Calculated properties

ωB97M-V//r2SCAN+rVV10 predicts that AlMe3 adsorbed on a free monolayer of h-BN (adsorbed without dissociation, 0.74/nm²) (remark: not checked against measurements) has an energy of adsorption from one-half of an isolated hexamethyldialuminum molecule of -0.19 eV.
rev-vdW-DF2//r2SCAN+rVV10 predicts that AlMe3 adsorbed on AlN(0001), with OH on three in four of the top Al atoms and H2O on the rest (adsorbed without dissociation, 1.00/nm²) (remark: not checked against measurements; the slab has an unscreened polarization field; the surface is metastable, as it has a lower form) has an energy of adsorption from one-half of an isolated hexamethyldialuminum molecule of -0.71 eV.
HSE06-D3//r2SCAN+rVV10 gives AlCl3 adsorbed on amorphous SiO2 with 2.1 OSiMe3 and 2.1 OH per nm² (coverage 0.69 per nm², intact) (remark: not checked against measurements; distant slab atoms move, so it may depend on the cell's size; one small patch, and a learned potential made the glass; the surface is metastable, as it has a lower form) an adsorption energy relative to ½ Al2Cl6 of -1.06 eV.
RPBE//r2SCAN+rVV10 gives the reaction As2(g) → As2* (adsorption of a growth species) on clean Si(111)-2x2, adatom model (1.54 nm² supercell) (remark: not checked against measurements; a bond of the slab itself opens; includes a rearrangement of the surface) an E_ads (negative for exothermic adsorption) of -2.35 eV.
rev-vdW-DF2 on r2SCAN+rVV10 geometries gives a single Cl2 molecule on suspended graphene with a one-ring hexavacancy whose 6 edge carbons are substituted by oxygen (remark: r2SCAN+rVV10 missed its lab check on the few such cases measured) a physisorption energy (negative if bound) of -0.256 eV and an adsorption energy in the well inside the pore (vs. free gas, negative if bound) of 0.223 eV.
r2SCAN+rVV10 predicts that the reaction As2(g) → As2* (adsorption of a growth species) on clean (110)-oriented GaAs surface (1.35 nm² supercell) (remark: not checked against measurements) has an E_ads (negative for exothermic adsorption) of -1.27 eV.
rev-vdW-DF2 predicts that AlMe3 adsorbed on Ru(0001), with a full layer of H in fcc hollows (adsorbed without dissociation, 0.99/nm²) (remark: not checked against measurements) has an energy of adsorption from one-half of an isolated hexamethyldialuminum molecule of -0.06 eV.
BEEF-vdW on rescaled rev-vdW-DF2 geometries predicts that atomic H on the W(110) surface (1.8 H atoms/nm², most stable site) (remark: the same calculation in rev-vdW-DF2 missed its lab check on pure metals) has an energy change per hydrogen atom adsorbed from H2 gas (negative if energy is released) of -0.60 eV.
rev-vdW-DF2//r2SCAN+rVV10 predicts that AlMe2Cl adsorbed on fluorinated monoclinic HfO2(001), with 7.6 bridging F per nm² (adsorbed without dissociation, 0.95/nm²) (remark: not checked against measurements; one of several forms of this termination; the surface is metastable, as it has a lower form) has an adsorption energy with respect to 1/2 (AlMe2Cl)2(g) of -1.18 eV.
HSE06-D3(BJ) on r2SCAN+rVV10 geometries gives one He atom on free-standing graphene with a six-atom hole (one ring) whose 6 rim atoms are replaced by N (remark: r2SCAN+rVV10 missed its lab check on the few such cases measured) a physisorption energy (negative if bound) of -0.030 eV.
r2SCAN+rVV10 on rescaled rev-vdW-DF2 geometries predicts that atomic carbon adsorbed on the Al–Ni-terminated (110) surface of NiAl (carbon in the energetically favored site, area density 1.4 nm⁻²) (remark: the same calculation in rev-vdW-DF2 missed its lab check on pure metals) has an energy of adsorption per C atom from CH4 gas, releasing 2 H2 to the gas phase (negative for an exothermic reaction) of 2.19 eV.
BEEF-vdW on rescaled rev-vdW-DF2 geometries gives atomic N on the Al-terminated Al3Ta(110) surface (1.4 N atoms/nm², most stable site) (remark: the same calculation in rev-vdW-DF2 missed its lab check on pure metals) a N chemisorption energy (gas ref. NH3 − 3/2 H2, exothermic negative) of 0.08 eV.
ωB97M-V//r2SCAN+rVV10 gives AlMe2Cl adsorbed on chlorinated α-Al2O3(0001), with 5.1 terminal Cl and 5.1 bridging OH per nm² (coverage 0.73 per nm², intact) (remark: not checked against measurements) an adsorption energy with respect to 1/2 (AlMe2Cl)2(g) of -0.16 eV.
rev-vdW-DF2 on r2SCAN+rVV10 geometries gives one Ar atom on free-standing monolayer h-BN with a four-atom hole (one N and its three neighbours) whose 6 rim atoms are replaced by O (remark: r2SCAN+rVV10 missed its lab check on the few such cases measured) a physisorption energy (negative if bound) of -0.111 eV.
HSE06-D3//r2SCAN+rVV10 predicts that AlCl3 on H-terminated Si0.5Ge0.5(100)-(2×1), with one H per dimer atom (adsorbed without dissociation, 0.82/nm²) (remark: not checked against measurements; one random arrangement of the alloy) has an adsorption energy relative to ½ Al2Cl6 of -0.27 eV.
r2SCAN+rVV10 on rescaled rev-vdW-DF2 geometries predicts that atomic O on the Pd(111) surface (1.7 O atoms/nm², most stable site) (remark: the same calculation in rev-vdW-DF2 missed its lab check on pure metals) has a ΔE_ads for H2O(g) + * → O* + H2(g) (negative if exothermic) of 0.88 eV.
ωB97M-V//r2SCAN+rVV10 predicts that AlCl3 on the hydroxylated (111) surface of cubic bixbyite Y2O3, 3.1 bridging OH nm⁻² (adsorbed without dissociation, 0.52/nm²) (remark: not checked against measurements) has an adsorption energy relative to ½ Al2Cl6 of -3.48 eV.
rev-vdW-DF2 gives atomic chlorine adsorbed on the Al–Sc-terminated (111) surface of Al3Sc (chlorine in the energetically favored site, area density 1.1 nm⁻²) (remark: this method missed its lab check on pure metals) an adsorption energy (Cl taken from gaseous HCl minus ½ H2, negative if exothermic) of -1.69 eV.
RPBE//r2SCAN+rVV10 gives the reaction AlCH3(g) → AlCH3* (adsorption of a growth species) on clean GaN(0001) with a 2×2 Ga-adatom reconstruction (1.05 nm² supercell) (remark: not checked against measurements) an E_ads (negative for exothermic adsorption) of -2.34 eV.
HSE06-D3(BJ) on r2SCAN+rVV10 geometries gives one neon atom on suspended monolayer 1H-MoS2 with a single top-side sulfur vacancy (remark: r2SCAN+rVV10 missed its lab check on the few such cases measured) an adsorption energy (in its physisorption well on the upper side, negative if bound) of -0.064 eV.
rev-vdW-DF2//r2SCAN+rVV10 predicts that AlMe2Cl adsorbed on fluorinated hexagonal La2O3(0001), with 15.0 F per nm² (adsorbed without dissociation, 0.83/nm²) (remark: not checked against measurements; one of several forms of this termination; the surface is metastable, as it has a lower form) has an adsorption energy with respect to 1/2 (AlMe2Cl)2(g) of -0.82 eV.
RPBE-D3(0) on r2SCAN+rVV10 geometries predicts that one HF molecule on free-standing pristine monolayer 1H-MoS2 (remark: r2SCAN+rVV10 missed its lab check on the few such cases measured) has a physisorption energy (negative if bound) of -0.150 eV.
rev-vdW-DF2 on r2SCAN+rVV10 geometries predicts that one Ar atom on substrate-free graphene with a hexagonal six-vacancy cluster and O_C substitutions at its 6 rim sites (remark: r2SCAN+rVV10 missed its lab check on the few such cases measured) has a physisorption energy (negative if bound) of -0.112 eV.
rev-vdW-DF2//r2SCAN+rVV10 gives AlMe3 adsorbed on bare MgO(100) (adsorbed without dissociation, 0.71/nm²) (remark: not checked against measurements) an energy of adsorption from one-half of an isolated hexamethyldialuminum molecule of -1.21 eV.
r2SCAN+rVV10 on rescaled rev-vdW-DF2 geometries predicts that N adsorbed on Rh(111) (nitrogen in the energetically favored site, area density 1.8 nm⁻²) (remark: the same calculation in rev-vdW-DF2 missed its lab check on pure metals; the slab may have a lower magnetic state) has a N chemisorption energy (gas ref. NH3 − 3/2 H2, exothermic negative) of 0.42 eV.
BEEF-vdW on rescaled rev-vdW-DF2 geometries predicts that Si adsorbed on Ir(100) (silicon in the energetically favored site, area density 1.7 nm⁻²) (remark: the same calculation in rev-vdW-DF2 missed its lab check on pure metals; the real surface reconstructs, unlike this one) has an adsorption energy (Si taken from solid Si, negative if exothermic) of -2.10 eV.
rev-vdW-DF2//r2SCAN+rVV10 predicts that AlMe3 adsorbed on a free monolayer of WSe2 (coverage 0.66 per nm², intact) (remark: not checked against measurements) has an energy of adsorption from one-half of an isolated hexamethyldialuminum molecule of -0.05 eV.
r2SCAN+rVV10 predicts that AlMe2Cl adsorbed on bare tetragonal SrTiO3(001), SrO-ended (adsorbed without dissociation, 0.83/nm²) (remark: not checked against measurements; the real surface's reconstruction is left out) has an adsorption energy with respect to 1/2 (AlMe2Cl)2(g) of -2.95 eV.
HSE06-D3//r2SCAN+rVV10 predicts that AlCl3 on an a-Si3N4 slab with 4.3 NH2 and 4.3 NH per nm² (adsorbed without dissociation, 0.86/nm²) (remark: not checked against measurements; one small patch, and a learned potential made the glass; the surface is metastable, as it has a lower form) has an adsorption energy relative to ½ Al2Cl6 of -2.02 eV.
RPBE-D3//r2SCAN+rVV10 gives AlMe2Cl adsorbed on bare InAs(110) (coverage 0.64 per nm², intact) (remark: the same calculation in r2SCAN+rVV10 missed its lab check) an adsorption energy with respect to 1/2 (AlMe2Cl)2(g) of -0.75 eV.
r2SCAN+rVV10 gives AlMe2Cl adsorbed on hydroxylated bixbyite In2O3(111), with 3.4 bridging OH per nm² (adsorbed without dissociation, 0.56/nm²) (remark: not checked against measurements; at best metastable, as a reacted form is lower in r2SCAN+rVV10) an adsorption energy with respect to 1/2 (AlMe2Cl)2(g) of -2.00 eV.
rev-vdW-DF2 on r2SCAN+rVV10 geometries predicts that one Kr atom on free-standing graphene with a six-atom hole (one ring) whose 6 rim atoms each carry one H (remark: r2SCAN+rVV10 missed its lab check on the few such cases measured) has a physisorption energy (negative if bound) of -0.143 eV.